Simulation summary

Task: estimate the DFT (r2SCAN) result for rhombohedral Pt₃Cu₄Be₁₆Ge (R3m).
Answer: magnetization M 0.0 μ_B/atom